AuGaO2 (#194) by DFT-LDA → density of states within about 0.2 eV of the Fermi energy 0.060 states/eV per atom
WTiN (#31), at the lattice parameters of ZrTiN by BLYP → density of states within about 0.2 eV of the Fermi energy 0.744 states/eV per atom